First-principles data

At the DFT-r2SCAN level, BaCdSbH (P3m1) shows a D_calc of 5.93 g/cm3, an energy relative to competing phases of -82 meV per atom and a cohesive energy of 2.76 eV per atom. At the r2SCAN+U level, WO3 (Pm) shows a D_calc of 6.90 g/cm3 and an energy relative to competing phases of 10 meV per atom. In experiments on WO3 (P21/c), the density is 7.16 g/cm³. According to DFT-PBEsol, LaIrCd2 (Cmcm) has a D_calc of 10.46 g/cm3 and a density of states at the Fermi energy of 0.61 per eV per atom. According to r2SCAN+rVV10, LiZrPdTl (F-43m) has a D_calc of 9.81 g/cm3, an energy relative to competing phases of 14 meV per atom and a cohesive energy of 4.07 eV per atom. According to r2SCAN+rVV10, AcTe2 (P4/nmm) has a D_calc of 7.76 g/cm3, an energy relative to competing phases of 8 meV per atom, a cohesive energy of 4.63 eV per atom and a density of states at the Fermi energy of 0.16 per eV per atom. At the DFT-r2SCAN level, HoCO2N (Cc) shows a D_calc of 6.48 g/cm3 and an energy relative to competing phases of 187 meV per atom. At the DFT-r2SCAN level, LaAu3In4 (P4/nmm) shows a D_calc of 10.34 g/cm3, an energy relative to competing phases of 5 meV per atom, a cohesive energy of 3.52 eV per atom and a density of states at the Fermi energy of 0.40 per eV per atom. According to r2SCAN+rVV10, Pb3Te2I2 (C2/m) has a D_calc of 6.94 g/cm3, an energy relative to competing phases of 27 meV per atom and a cohesive energy of 3.03 eV per atom.